{"compound": "tetragonal ordered Fe3Sn0.5Si0.5", "space_group": "#123", "method": "r²SCAN", "density of states within about 0.2 eV of the Fermi energy [states/eV per atom]": 0.658, "spin polarisation in the vicinity of the Fermi level [%]": -44.38, "largest local magnetic moment (spin contribution) [μ_B]": 2.727}
{"compound": "trigonal AgAuNiIn", "space_group": "#156", "method": "PET-OMat-S (machine-learned potential)", "incompressibility [GPa]": 92}